Computed values

* amorphous Ga-Zn oxide (Ga:Zn = 5:1), O atom (bonded to 2 Ga and 1 Zn; 3.60 Å from the defect) at an O vacancy holding two H (charge 0; as two H on metals; the missing O was bonded to 3 Ga; nearest metals Ga at 1.7 Å, Ga at 1.9 Å, Ga at 2.1 Å, Zn at 2.9 Å and Ga at 3.0 Å): r²SCAN (remark: not checked against measurements; a learned potential made the glass; with the core hole its sign may differ) initial-state chemical shift of the O 1s binding energy from its mean in the defect-free film -0.37 eV, defect-induced initial-state shift in the O 1s binding energy of the same atom -0.34 eV
* non-crystalline In-Zn oxide of metal composition In:Zn = 1:5, O atom (bonded to 2 In and 2 Zn; 3.60 Å from the defect) at an O vacancy (charge +2; the missing O was bonded to 1 In and 3 Zn; nearest metals Zn at 2.4 Å, Zn at 2.5 Å, Zn at 2.7 Å, Zn at 3.1 Å and In at 3.1 Å): r²SCAN (remark: not checked against measurements; a learned potential made the glass; includes a lasting rearrangement of the glass; without the cell's charged background, about 0.2 eV higher per unit of positive charge; with the core hole its sign may differ) initial-state chemical shift of the O 1s binding energy from its mean in the defect-free film 0.33 eV, defect-induced initial-state shift in the O 1s binding energy of the same atom 0.21 eV
* amorphous In-Ga-Zn-O (In:Ga:Zn = 5:1:6), O atom (bonded to 2 Ga and 1 Zn; 2.73 Å from the defect) at interstitial H (charge -1; as a hydroxyl; nearest metals Ga at 2.4 Å, In at 2.5 Å, Ga at 2.5 Å, Zn at 2.6 Å and Zn at 2.6 Å): r²SCAN (remark: not checked against measurements; a learned potential made the glass; it may ionize in a larger cell; metals trap two of the electrons, and in HSE06 such forms are almost never as stable as charge +1; includes a lasting rearrangement of the glass; without the cell's charged background, about 0.2 eV higher per unit of positive charge; with the core hole its sign may differ) initial-state chemical shift of the O 1s binding energy from its mean in the defect-free film 0.12 eV, defect-induced initial-state shift in the O 1s binding energy of the same atom -0.28 eV
* non-crystalline In-Zn oxide of metal composition In:Zn = 2:1, O atom (bonded to 2 In and 2 Zn; 3.99 Å from the defect) at an O vacancy with one H 3.3 Å away (charge -1; as H on metal; the missing O was bonded to 3 In and 1 Zn; the metals nearest to the vacant site are In at 1.8 Å, In at 1.9 Å, In at 2.0 Å, In at 3.4 Å and In at 3.5 Å): r²SCAN (remark: not checked against measurements; a learned potential made the glass; metals trap two of the electrons, and in HSE06 such forms are almost never as stable as charge +1; without the cell's charged background, about 0.2 eV higher per unit of positive charge; with the core hole its sign may differ) initial-state chemical shift of the O 1s binding energy from its mean in the defect-free film 0.35 eV, defect-induced initial-state shift in the O 1s binding energy of the same atom 0.01 eV
* non-crystalline Ga-Zn oxide of metal composition Ga:Zn = 1:5, O atom (bonded to 1 Ga and 3 Zn; 3.99 Å from the defect) at interstitial H (charge -1; as a hydroxyl; nearest metals Zn at 2.5 Å, Zn at 2.6 Å, Zn at 2.7 Å, Zn at 2.8 Å and Zn at 2.9 Å): r²SCAN (remark: not checked against measurements; a learned potential made the glass; metals trap two of the electrons, and in HSE06 such forms are almost never as stable as charge +1; includes a lasting rearrangement of the glass; without the cell's charged background, about 0.2 eV higher per unit of positive charge; with the core hole its sign may differ) initial-state chemical shift of the O 1s binding energy from its mean in the defect-free film 0.45 eV, defect-induced initial-state shift in the O 1s binding energy of the same atom 0.28 eV
* amorphous In-Ga oxide (In:Ga = 1:2), O atom (bonded to 1 In and 3 Ga; 2.82 Å from the defect) at an O vacancy (charge 0; the missing O was bonded to 2 In and 2 Ga; nearest metals In at 1.8 Å, Ga at 2.1 Å, Ga at 2.1 Å, In at 2.6 Å and Ga at 3.3 Å): r²SCAN (remark: not checked against measurements; a learned potential made the glass; with the core hole its sign may differ) initial-state chemical shift of the O 1s binding energy from its mean in the defect-free film 0.12 eV, defect-induced initial-state shift in the O 1s binding energy of the same atom 0.01 eV
* low-density a-InGaZnO4 (ρ = 5.53 g/cm³), O atom (bonded to 1 In, 1 Ga and 2 Zn; 3.37 Å from the defect) at two interstitial H from a split H2 (charge 0; as one H on metal and a hydroxyl; the metals nearest to either H are Zn at 1.6 Å, Ga at 2.4 Å, Zn at 2.5 Å, Ga at 2.6 Å and Zn at 2.7 Å): r²SCAN (remark: not checked against measurements; a learned potential made the glass; with the core hole its sign may differ) initial-state chemical shift of the O 1s binding energy from its mean in the defect-free film 0.11 eV, defect-induced initial-state shift in the O 1s binding energy of the same atom -0.08 eV
* non-crystalline Ga-Zn oxide of metal composition Ga:Zn = 2:1, O atom (bonded to 2 Ga and 1 Zn; 3.87 Å from the defect) at an O vacancy holding one H (charge +1; as H on metal; the missing O was bonded to 2 Ga and 1 Zn; nearest metals Ga at 1.7 Å, Zn at 2.0 Å, Ga at 2.5 Å, Zn at 2.9 Å and Ga at 3.1 Å): r²SCAN (remark: not checked against measurements; a learned potential made the glass; includes a lasting rearrangement of the glass; without the cell's charged background, about 0.2 eV higher per unit of positive charge; with the core hole its sign may differ) initial-state chemical shift of the O 1s binding energy from its mean in the defect-free film -0.67 eV, defect-induced initial-state shift in the O 1s binding energy of the same atom -0.30 eV
* non-crystalline Ga-Zn oxide of metal composition Ga:Zn = 1:2, O atom (bonded to 1 Ga and 3 Zn; 3.26 Å from the defect) at an O vacancy (charge 0; the missing O was bonded to 4 Zn; nearest metals Zn at 1.5 Å, Zn at 1.6 Å, Zn at 1.9 Å, Zn at 2.2 Å and Zn at 3.1 Å): r²SCAN (remark: not checked against measurements; a learned potential made the glass; with the core hole its sign may differ) initial-state chemical shift of the O 1s binding energy from its mean in the defect-free film 0.25 eV, defect-induced initial-state shift in the O 1s binding energy of the same atom 0.06 eV
* amorphous In-Ga oxide (In:Ga = 2:1), O atom (bonded to 4 In; to 4 In and 1 Ga without the defect; 3.59 Å from the defect) at interstitial H (charge +1; as a hydroxyl; nearest metals In at 2.5 Å, In at 2.5 Å, In at 2.6 Å, In at 2.9 Å and Ga at 3.0 Å): r²SCAN (remark: not checked against measurements; a learned potential made the glass; without the cell's charged background, about 0.2 eV higher per unit of positive charge; with the core hole its sign may differ) initial-state chemical shift of the O 1s binding energy from its mean in the defect-free film -0.41 eV, defect-induced initial-state shift in the O 1s binding energy of the same atom 0.02 eV
* amorphous In-Ga-Zn-O (In:Ga:Zn = 5:1:3), O atom (bonded to 2 In and 1 Zn; 3.79 Å from the defect) at interstitial H (charge +1; as a hydroxyl; nearest metals Ga at 2.5 Å, In at 2.6 Å, In at 2.6 Å, In at 2.9 Å and In at 3.1 Å): r²SCAN (remark: not checked against measurements; a learned potential made the glass; without the cell's charged background, about 0.2 eV higher per unit of positive charge; with the core hole its sign may differ) initial-state chemical shift of the O 1s binding energy from its mean in the defect-free film -0.59 eV, defect-induced initial-state shift in the O 1s binding energy of the same atom 0.09 eV
* amorphous In2O3, O atom (bonded to 4 In; 3.12 Å from the defect) at an O vacancy (charge 0; the missing O was bonded to 4 In; nearest metals In at 2.0 Å, In at 2.1 Å, In at 2.3 Å, In at 2.8 Å and In at 3.4 Å): r²SCAN (remark: not checked against measurements; a learned potential made the glass; the structure isn't a minimum in HSE06; it may ionize in a larger cell; with the core hole its sign may differ) initial-state chemical shift of the O 1s binding energy from its mean in the defect-free film 0.32 eV, defect-induced initial-state shift in the O 1s binding energy of the same atom 0.23 eV